Task: estimate the SevenNet-0 (machine-learned potential) result for the yttrium indium nitride Y$_3$InN$_4$ [R$\bar{3}$m, rhombohedral].
Answer: formation enthalpy -1.23 eV atom⁻¹